Simulation summary

formula; theory; remark; result
the reaction BBB* → B2* + B* on Ir(211); rev-vdW-DF2; "the saddle has no imaginary mode on a rigid slab; the surface itself rearranges; the barrier may be too low, as DFT didn't follow the whole path"; "B-B distance in the transition state (breaking bond) 2.70 Å; net Bader charge on the adsorbate in the transition state 0.99 e; zero-point correction to the forward barrier -0.02 eV"
elementary step B2_ads → 2 B_ads at the Al-terminated Al3Ta(110) surface; rev-vdW-DF2; -; "B-B distance in the transition state (breaking bond) 2.84 Å; magnitude of the transition state's imaginary frequency (rigid slab) 129 cm-1; net Bader charge on the adsorbate in the transition state -3.69 e; zero-point correction to the forward barrier -0.06 eV"
opening of the surface-bound cyclo[BBB] ring into an adsorbed BBB chain on the (111) face of rhodium; rev-vdW-DF2; the saddle has no imaginary mode on a rigid slab; "B-B distance in the transition state (breaking bond) 1.83 Å; net Bader charge on the adsorbate in the transition state 0.36 e; zero-point correction to the forward barrier -0.01 eV"
the reaction B2* → 2 B* on Si-terminated tetragonal WSi2(112); rev-vdW-DF2; "the surface itself rearranges; the barrier may be too low, as DFT didn't follow the whole path"; "B-B distance in the transition state (breaking bond) 2.33 Å; magnitude of the transition state's imaginary frequency (rigid slab) 54 cm-1; net Bader charge on the adsorbate in the transition state -2.54 e; zero-point correction to the forward barrier -0.05 eV"
BBB(ads) → B2(ads) + B(ads) on the Ru(10-15) surface; rev-vdW-DF2; -; "B-B distance in the transition state (breaking bond) 1.93 Å; magnitude of the transition state's imaginary frequency (rigid slab) 57 cm-1; net Bader charge on the adsorbate in the transition state -0.19 e; zero-point correction to the forward barrier 0.00 eV"
the reaction BBB* → B2* + B* on Al-terminated Al3Ti(110); rev-vdW-DF2; the saddle has no imaginary mode on a rigid slab; "B-B distance in the transition state (breaking bond) 2.32 Å; net Bader charge on the adsorbate in the transition state -5.45 e; zero-point correction to the forward barrier -0.04 eV"
opening of the surface-bound cyclo[BBB] ring into an adsorbed BBB chain on the (321) face of molybdenum; rev-vdW-DF2; -; "B-B distance in the transition state (breaking bond) 2.11 Å; magnitude of the transition state's imaginary frequency (rigid slab) 186 cm-1; net Bader charge on the adsorbate in the transition state -1.51 e; zero-point correction to the forward barrier -0.04 eV"
*BBB → *B2 + *B on the Co/Si-terminated CoSi(100) facet; rev-vdW-DF2; "the saddle has no imaginary mode on a rigid slab; the surface itself rearranges"; "B-B distance in the transition state (breaking bond) 3.13 Å; net Bader charge on the adsorbate in the transition state -1.78 e; zero-point correction to the forward barrier -0.03 eV"